Computed values

crystal  symmetry  system  theory  remark  weakest principal silicon-29 hyperfine coupling [MHz]  middle principal silicon-29 HFC value by magnitude [MHz]  ²⁹Si principal hyperfine coupling constant of largest magnitude [MHz]
alpha-quartz SiO2  P3221  Fe on Si's site, charge -1, spin 5/2, about C2 symmetry, nucleus: Si with 4 O at 1.58 to 1.63 Å, 3.14 Å from the atom with the most spin, mean of 2 alike  DFT-HSE06  the isotropic part lacks core polarization  -4.45  -4.73  -6.76
c-Si  -  Si$_{\mathrm{i}}$, charge +1, spin 1/2, about C3v symmetry, nucleus: Si with 4 Si at 2.35 to 2.39 Å, 5.19 Å from the atom with the most spin  DFT-HSE06  this charge is never the stable one; rough, as it's sensitive to the k-mesh; the isotropic part lacks core polarization  -8.74  -8.74  -14.0
4H-SiC  -  (Ge$_{\mathrm{Si}}$ + V$_{\mathrm{C}}$) complex, 4H polytype, charge -1, spin 1/2, on the hexagonal site of C and the hexagonal site of Si, about C1 symmetry, nucleus: Si with 3 C at 1.91 to 2.02 Å and 1 Si at 2.56 Å, 2.96 Å from the atom with the most spin  DFT-HSE06  the isotropic part lacks core polarization  9.83  15.7  16.2
β-Si$_3$N$_4$  -  (Ti$_{\mathrm{Si}}$ + V$_{\mathrm{N}}$) complex, charge 0, spin 1/2, on the N site with 3 Si at a mean 1.73 Å, about Cs symmetry, nucleus: Si with 3 N at 1.75 Å, 2.77 Å from the atom with the most spin  DFT-HSE06  the isotropic part lacks core polarization  -119  -120  -150
zinc-blende Si$_{0.5}$Ge$_{0.5}$  F$\bar{4}$3m  (B$_{\mathrm{Ge}}$ + V$_{\mathrm{Si}}$) complex, an ordered alloy, charge -1, spin 1, about C3v symmetry, nucleus: Si with 4 Ge at 2.40 to 2.42 Å, 2.42 Å from the atom with the most spin, mean of 3 alike  DFT-HSE06  the ground state is unsure; the isotropic part lacks core polarization  -1.69  -2.62  -5.64